{"compound": "Ru2IrNi2Al5", "space_group": "P4mm", "method": "MACE-MPA-0 (machine-learned potential)", "lowest optical phonon at the zone centre (negative if imaginary) [cm⁻¹]": 71.61}